Simulation summary

WC predicts that cubic perovskite RbMgF3 has a bulk modulus of 71 GPa.
MACE-MPA-0 (machine-learned potential) predicts that tetragonal Sr2RuTaO6 [P4/mmm, no. 123] has a bulk modulus of 159 GPa.
PET-OMat-S (machine-learned potential) predicts that cubic Ba2TiMoO6 [Fm-3m, no. 225] has a bulk modulus of 152 GPa.
PET-OMat-S (machine-learned potential) predicts that tetragonal WRu6 [I4/mmm, no. 139] has a bulk modulus of 286 GPa.
PET-OMAD-S+D3(BJ) (machine-learned potential) gives ScPS2Te2 [C2] a bulk modulus of 28 GPa.
DFT-r2SCAN predicts that ZrAlC2 [P4/mmm] has a bulk modulus of 197 GPa.
PET-OMat-S (machine-learned potential) predicts that trigonal Al8N5P3 [P3m1, no. 156] has a bulk modulus of 123 GPa.
revPBE gives cubic YPtBi [F-43m, no. 216] a bulk modulus of 83 GPa.
rev-vdW-DF2 predicts that cubic Mn [Fm-3m, no. 225] has a bulk modulus of 287 GPa. In the lab, Mn (cubic, I-43m) shows a bulk modulus of 125 GPa (293 K, adiabatic).
PET-MAD-S 1.6 (machine-learned potential) gives rhombohedral Au3AsS3 [R3c, no. 161] a bulk modulus of 29 GPa.
PET-OMat-S (machine-learned potential) predicts that rhombohedral CoCu4 [R-3m, no. 166] has a bulk modulus of 151 GPa.
DFT-PBE gives wurtzite GaP a bulk modulus of 76 GPa. Measurements on GaP (F-43m) find a bulk modulus of 91.43 GPa.
PET-OMat-S+D3(BJ) (machine-learned potential) gives orthorhombic ordered WSe1.5Te0.5 [Imm2, no. 44] a bulk modulus of 53 GPa.
SevenNet-0 (machine-learned potential) predicts that orthorhombic CaMgAsCl [Pmm2, no. 25] has a bulk modulus of 38 GPa.
SevenNet-0 (machine-learned potential) gives trigonal SnGe6Pb [P3m1, no. 156] a bulk modulus of 40 GPa.
PET-OMAD-S (machine-learned potential) gives hexagonal Be5Sc [P6/mmm, no. 191] a bulk modulus of 102 GPa.